Calculated properties

Compound; Space group; Theory; Result
Th2RuB10; Pbam; r2SCAN; "λ at the reflectance dip 520 nm; reflectance at the local minimum of the reflection spectrum 35 %"
In2CrSbO8; Cmmm; r²SCAN+U; "conduction-band density-of-states effective mass 4.7 mₑ; N_c at room temperature 2.5e+20 per cm³; gap to the next-higher conduction band in the same spin channel 0.34 eV; hole mass 2.2 mₑ; valence-band density-of-states effective mass 2.0 mₑ; N_V (300 K) 7.2e+19 per cm³"
Hf4Bi2SbP; P-3m1; r2SCAN; "absorption cross section per particle volume (C_abs/V) for a small sphere immersed in water, 400 to 700 nm 13 μm²/μm³; absorption cross section per particle volume (C_abs/V) for a small sphere immersed in water, 700 to 1350 nm 5.5 μm²/μm³"
MnCl2; P-3m1; r²SCAN+U+rVV10; "average Bader volume of Mn 11.2 Å³; average Bader volume of Cl 28.6 Å³"